First-principles data

compound & system & functional & remark & result \\
\hline
solid C3H6AsN (SMILES C[As](C)C#N) & P-1 molecular crystal with 2 formula units in the primitive unit cell & r2SCAN-D4//rev-vdW-DF2 & the same calculation in rev-vdW-DF2 missed its lab check on differences between like compounds; melting and decomposition are ignored; the crystal's vibrations may need more k-points & base-10 logarithm of the vapor pressure in Pa at -25 °C 0.8; base-10 logarithm of the vapor pressure in Pa at 25 °C 3.1; base-10 logarithm of the vapor pressure in Pa at 75 °C 4.8; temperature at which the vapour pressure of the solid reaches 1 Torr 274 K \\
solid Pd(C10H5F7NO)2 (C10H5F7NO has SMILES [O-]C(=Cc1ccccn1)C(F)(F)C(F)(F)C(F)(F)F) & P21/c molecular crystal with 2 formula units in the primitive unit cell & PBE0-D4//rev-vdW-DF2 & the same calculation in rev-vdW-DF2 missed its lab check on differences between like compounds; melting and decomposition are ignored; this method overstates metal-organics' vapor pressures, on average over tenfold; a very soft mode may overstate the entropy and pressure & base-10 logarithm of the vapor pressure in Pa at 25 °C -6.8; base-10 logarithm of the vapor pressure in Pa at 175 °C 1.7; base-10 logarithm of the vapor pressure in Pa at 225 °C 3.4; base-10 logarithm of the vapor pressure in Pa at 275 °C 4.8; temperature at which the vapour pressure of the solid reaches 1 Torr 459 K \\
solid Cr(C6H7N)(CO)3 (C6H7N has SMILES Nc1ccccc1) & P-1 molecular crystal with 2 formula units in the primitive unit cell & r2SCAN+rVV10//rev-vdW-DF2 & the same calculation in rev-vdW-DF2 missed its lab check on differences between like compounds; melting and decomposition are ignored & base-10 logarithm of the vapor pressure in Pa at 25 °C -6.2; base-10 logarithm of the vapor pressure in Pa at 125 °C -0.6; base-10 logarithm of the vapor pressure in Pa at 175 °C 1.2; base-10 logarithm of the vapor pressure in Pa at 225 °C 2.7; temperature at which the vapour pressure of the solid reaches 1 Torr 478 K \\
solid Ga2(C4H7O3)2(Me)4 (C4H7O3 has SMILES COC(=O)C(C)[O-]) & P21 molecular crystal, primitive cell of 2 formula units & rev-vdW-DF2 & this method missed its lab check on differences between like compounds; melting and decomposition are ignored; this method overstates metal-organics' vapor pressures, on average over tenfold; this functional's sublimation energies depend on the pseudopotentials & base-10 logarithm of the vapor pressure in Pa at 25 °C -1.5; base-10 logarithm of the vapor pressure in Pa at 50 °C 0.1; base-10 logarithm of the vapor pressure in Pa at 100 °C 2.5; base-10 logarithm of the vapor pressure in Pa at 150 °C 4.4; temperature at which the vapour pressure of the solid reaches 1 Torr 364 K \\
solid Pt(C8H8F6NO2)2 (C8H8F6NO2 has SMILES COCCN=C(C=C([O-])C(F)(F)F)C(F)(F)F) & molecular crystal, P-1, Z = 2 per primitive cell, hypothetical packing taken from the Pd analogue, ordered model of a disordered structure & rev-vdW-DF2 & this method missed its lab check on differences between like compounds; melting and decomposition are ignored; this method overstates metal-organics' vapor pressures, on average over tenfold; this functional's sublimation energies depend on the pseudopotentials & base-10 logarithm of the vapor pressure in Pa at 25 °C -4.4; base-10 logarithm of the vapor pressure in Pa at 75 °C -0.9; base-10 logarithm of the vapor pressure in Pa at 125 °C 1.6; base-10 logarithm of the vapor pressure in Pa at 175 °C 3.6; temperature at which the vapour pressure of the solid reaches 1 Torr 410 K \\